DFT results

formula	case	functional	remark	result
removal of one hydrogen atom from an isolated YH3 molecule to leave YH2	-	CCSD(T)//ωB97X-D3(BJ)	not checked against measurements	bond dissociation energy (BDE) at 0 K 3.09 eV
ruthenium at the Σ13 (510)[001] symmetric tilt boundary of body-centered cubic Mo	one solute per 0.76 nm² of GB, occupying the Mo site that is most compressed	r2SCAN	this method missed its lab check	impurity segregation energy with respect to the substitutional position in bulk Mo (negative = attractive) -0.48 eV